Computed values

crystal & space group & method & formation energy [eV/atom] \\
\hline
Sn5S2Te3 & Cm & PBEsol & -0.35 \\